formula & space group & system & method & remark & result \\
\hline
Si-N bond breaking by H2O (aqueous, Si3N4 cluster model Si(NH2)2(OH)-NHSiH3) & - & +6 explicit H2O, pure H2O, associative & ωB97M-V/C-PCM//B3LYP-D4 & this method missed its lab check; ωB97M-V's Si-N barriers are far below those from measured etch rates & Gibbs energy barrier at 25 °C (largest rise from the reactants or any minimum reached first) 57.7 kJ/mol; log10 of the Eyring rate per bond in s⁻¹ (25 °C, in pure water) 2.7 \\
acetic acid adsorbed on α-cristobalite SiO2(101) with 4.9 OCH3 per nm² & - & non-dissociative adsorption, θ = 0.61 nm⁻² & r²SCAN+rVV10 & distant slab atoms move, so it may depend on the cell's size & net Bader charge on the adsorbate -0.03 e; vacuum level shift on adsorption 0.01 eV \\
rupture of the silicon–carbon bond of the low-k organosilicate model compound Si(OH)F2-CH3 by H3PO4 in an aqueous medium & - & associative pathway, 3 additional explicit waters, etchant concentration 1 mol/L & ωB97M-V/SMD//B3LYP-D4 & this method missed its lab check & gas-phase electronic part of the Gibbs energy barrier at 25 °C 39.7 kJ/mol; continuum solvation part of the Gibbs energy barrier at 25 °C 60.2 kJ/mol; zero-point part of the Gibbs energy barrier at 25 °C 4.4 kJ/mol; thermal enthalpy part of the Gibbs energy barrier at 25 °C -6.4 kJ/mol; entropic (-TΔS) part of the Gibbs energy barrier at 25 °C 68.1 kJ/mol \\
amorphous In-Zn oxide (In:Zn = 1:1) & - & Zn atom (bonded to 4 O; 3.39 Å from the defect) at an O vacancy (charge +2; the missing O was bonded to 1 In and 2 Zn; nearest metals Zn at 2.0 Å, In at 2.1 Å, Zn at 2.4 Å, Zn at 3.4 Å and Zn at 3.4 Å) & DFT (r2SCAN) & not checked against measurements; a learned potential made the glass; includes a lasting rearrangement of the glass; without the cell's charged background, about 0.2 eV higher per unit of positive charge; with the core hole its sign may differ & initial-state Zn 1s binding-energy shift (relative to its element's mean in the defect-free film) 0.04 eV; initial-state Zn 1s binding-energy shift (relative to the same atom without the defect) 0.23 eV \\
earliest intermediate in F⁻ cleavage of Si–N in the nitride model cluster SiF3–N(SiH3)2 (silicon nitride, aqueous) & - & 1 further explicit water, etchant at 1 mol/L, associative path; at this point: adduct & B3LYP-D4/C-PCM & - & Si-N distance (bond to the leaving group) 1.736 Å \\
β-trisilicon tetranitride & - & defect pair of hafnium substituting for silicon and carbon substituting for silicon, total magnetization (μB): 1 for q = +1, 0 for q = 0, metastable minimum for q = 0 & DFT (r2SCAN) & such values missed their lab check & effective phonon energy (charge +1, along the +1/0 configuration coordinate) 37 meV; relaxation energy (charge 0, from the geometry of charge +1) 0.92 eV; Huang Rhys factor (charge 0, from the geometry of charge +1) 19; effective phonon energy (charge 0, along the +1/0 configuration coordinate) 40 meV; emission width at 0 K (electron capture at charge +1) 0.56 eV \\
hydrogen-passivated Si(100)-2×1 surface with a single H on every dimer atom & - & C atom (in C5HCuF6O2; bonded to H and 2 C) of the adsorbed product of the step Si-H* + Cu(hfac)2 → Si-Cu(hfac)* + Hhfac, coverage 0.85 × 10¹⁴ cm⁻² & r²SCAN on r²SCAN+rVV10 geometries & the product may have lower forms & Bader charge of C (ground state) -0.01 e; Bader charge of C (with the core hole, counting its charge) -1.21 e; adsorbate's gain of Bader electrons with the core hole (which overstates the charge transfer) 0.23 \\
the reaction Al(CH3CH(CH2)CH3)2I* → Al(CH3CH(CH2)CH3)2* + I* on Al-terminated D023-ZrAl3(110) & - & - & optB88-vdW//rev-vdW-DF2 & the same calculation in rev-vdW-DF2 missed its lab check & activation barrier from the adsorbed reactant 0.35 eV; energy of the transition state relative to the gas-phase reactant -1.31 eV \\
TiCl4* dissociation into TiCl3* and Cl* on Al-terminated Al3Ti(110) with 17.1 preadsorbed H atoms per nm² & - & 1.4 nm² surface supercell & r²SCAN+rVV10//rev-vdW-DF2 & the same calculation in rev-vdW-DF2 missed its lab check on clean surfaces' barriers; the search may have missed a lower arrangement of the layer & energy of the transition state relative to the gas-phase reactant -1.39 eV \\
theta-aluminium oxide & - & vacancy-assisted diffusion of substitutional chlorine on oxygen sites, path: the lowest for long-range travel along one line, charge +1 & DD-r²SCAN & a rival form or path lies close; not checked against measurements & lowest principal value of the saddle's elastic dipole less the ground state's orientation average (positive if it expands the crystal) -10.5 eV; middle principal value of the saddle's elastic dipole less the ground state's orientation average (positive if it expands the crystal) 8.1 eV; highest principal value of the saddle's elastic dipole less the ground state's orientation average (positive if it expands the crystal) 13.2 eV \\
wurtzite GaN & P63mc & Mg on Ga's site next to a vacancy of Ga, net spin 0 μB at charge 0 and 1 μB at charge -1, in a metastable form at charge -1 & r²SCAN + one-dimensional multiphonon theory with HSE06 coupling & the spin is unsure; a lower electronic state was found; other routes probably dominate; such values missed their lab check badly, and real capture can be far faster & direct multiphonon capture cross-section at 300 K (hole capture at charge -1) 8.1e-17 cm² \\
reaction Hf(NH2)CpCl2* → Hf(NH2)Cl2* + (Cp)* on Hf/N-terminated HfN(100) & - & - & RPBE//rev-vdW-DF2 & this method puts whole depositions too far uphill & reaction energy (each species adsorbed separately) 0.59 eV \\